DFT results

O-site-doped InGaZnO₄ (R3m, F/(F + O) = 1.56 at.%, N_F = 7.7×10²⁰ cm⁻³), crystal with Ga and Zn in separate layers, periodic array of neutral dopants, site beside 1 Ga and 3 Zn, at the undoped r2SCAN lattice, site symmetry 3m, no spin-orbit coupling
functional: TASK on r2SCAN geometries
remark: not checked against measurements; another form is close in energy, and other methods may prefer it
number of free electrons per dopant atom: 1

P-doped Ge (Fd-3m, 3.12 at.% substitutional P, 1.4×10²¹ cm⁻³), neutral dopants arranged periodically, fixed undoped r2SCAN cell, without spin-orbit interaction, E_c evaluated at L
functional: LAK on r2SCAN geometries
remark: not checked against measurements
number of free electrons per dopant atom: 1

Ga-site-doped InGaZnO₄ (R3m, Hf/(Hf + Ga) = 4 at.%, N_Hf = 4.9×10²⁰ cm⁻³), Ga/Zn layer-ordered crystal, periodic neutral dopants, pristine r2SCAN cell, no SOC
functional: r2SCAN meta-GGA
remark: not checked against measurements
number of free electrons per dopant atom: 1

InP (F-43m) with Si on 1.56% of the In sites (3.1×10²⁰ cm⁻³), periodic array of neutral dopants, at the undoped r2SCAN+rVV10 lattice, no spin-orbit coupling
functional: TASK on r2SCAN geometries
remark: not checked against measurements
number of free electrons per dopant atom: 1